Computed values

At the r2SCAN level, antiperovskite Mn3ZnN (space group Pm-3m) (element: N) shows a mean screening shift of N 1s of 0.04 eV.
According to r2SCAN, Ga2GeN4Zn (space group Pmn21, #31) (element: N) has a mean screening shift of N 1s of 0.88 eV.